Simulation summary

| crystal | space group | system | functional | average nearest-neighbour interatomic distance [Å] | shortest In–neighbor distance in the first coordination shell [Å] | maximum distance from In to its first-shell neighbors [Å] |
|---|---|---|---|---|---|---|
| ordered Ta<sub>2</sub>In<sub>0.5</sub>Ga<sub>0.5</sub> | C2/m | +2% biaxial strain in (001), no Poisson relaxation | r²SCAN | 2.854 | 2.970 | 2.998 |